Q: What does r2SCAN+rVV10 give for the ligand transfer F* + Al(CH3)3 → CH3* + AlF(CH3)2, which hands CH3 to a top Ga atom (originally bonded to 5 F) on GaF₃(011̄2) at its fivefold site (2.01 nm² surface cell)?
A: The length of the new C-Ga bond in the product is 1.94 Å.